Calculated properties

When a single Cu atom on free-standing 1L 1H-MoS2 with one S vacancy in the upper face at ε = +4% (biaxial tension) is calculated with RPBE on r2SCAN+rVV10 geometries (remark: the same calculation in r2SCAN+rVV10 missed its lab check), the binding energy (at its deepest site, against the free atom, positive if bound) is 2.58 eV and the energy relative to an adatom on the pristine sheet (at its deepest site) is -1.47 eV.